## the reaction Rh(EtCp)(cod)* → Rh(cod)* + (EtCp)* on Rh(211), cod: 1,5-cyclooctadiene
rev-vdW-DF2 results
remark: the barrier may be far too high, as the path may not begin at the reactant's lowest pose
rhodium-carbon distance in the activated complex (bond being broken): 2.27 Å
ν‡ (magnitude of the imaginary frequency, fixed slab): 146 cm^-1
net adsorbate charge at the transition state from Bader analysis: -0.20 e
E_ZPE(TS) − E_ZPE(IS): -0.06 eV